Calculated properties

Compound  Symmetry  Case  Functional  Calculated bandgap energy [eV]  experiment
TiIrRuSn  I-4m2, no. 119  -  LDA+SOC  0.0  -
ordered Sn0.25Si0.25Ge0.5  P-4m2, no. 115  -  SCAN  0.2  -
WVTe4  Amm2, no. 38  -  rVV10  0.0  -
1T-HfSe2  P-3m1  -2% uniaxial strain along [0001]  HSE06+D3(BJ)  1.1  unstrained HfSe2 (CdI2 type, P-3m1): band gap = 1.13 eV (indirect, optical absorption)
ScHfS  P4/nmm, no. 129  -  HSE06 hybrid DFT  0.0  -
TiMoNiAu  P4mm, no. 99  -  LAK  0.0  -
RhCu2Al2  P3m1, no. 156  -  HSE06 hybrid DFT  0.0  -
ZrNb4  C2/m, no. 12  on the lattice of TiNb4  DFT (PBEsol)  0.0  -